Computed values

Compound & Space group & Functional & Remark & Formation enthalpy [eV atom⁻¹] \\
\hline
Bi4GaIn3S4 & P1 & BEEF-vdW & - & -0.37 \\
Hg4STe5Zn2 & P3m1 & GGA-PBEsol & - & -0.23 \\
HfCoNiSi3 & R3m & LDA & doubtful: it includes the strain energy of another functional's geometry & -0.59 \\
PbSe2Zn & R3m & MS-PBEl & doubtful: it includes the strain energy of another functional's geometry & -0.46 \\